{"formula": "TiSnPtS6", "sg": "P3m1", "case": "shear strain of +5.4% between the [1-100] and [11-20] directions", "xc": "optB88-vdW", "shear stress σs [GPa]": 2.863}
{"formula": "Ir2SnPb3", "sg": "Pn-3m", "case": "shear strain of +4.5% between the [001] and [110] directions", "xc": "GAM", "shear stress σs [GPa]": 0.888}
{"formula": "TiNb5W2Al4", "sg": "I4mm", "case": "shear strain of +3.6% between the [110] and [001] directions", "xc": "MACE-MPA-0 (machine-learned potential)", "shear stress σs [GPa]": 2.818}
{"formula": "Pt2NiGa", "sg": "P4/mmm", "case": "shear strain of +6.75% between the [001] and [100] directions", "xc": "HSE12s", "remark": "doubtful", "shear stress σs [GPa]": 6.185}